Calculations on an N atom (in F4H2NW; bonded to 2 H and W) of the adsorbed product of the step O-WF5* + NH3 → O-WF4(NH2)* + HF (earlier: WF6 binds at O-H and loses F as HF) on OH-terminated α-cristobalite SiO2(101) bearing 4.9 single Si–OH groups per square nanometer (coverage 0.61 per nm²) with PBEsol ΔSCF on r²SCAN+rVV10 geometries (remark: its lab check passed, but had no case like this; the product may have lower forms) yield a binding energy Eb of the nitrogen 1s level with respect to the vacuum level of the surface without adsorbates (calibrated to one measured line) of 404.63 eV.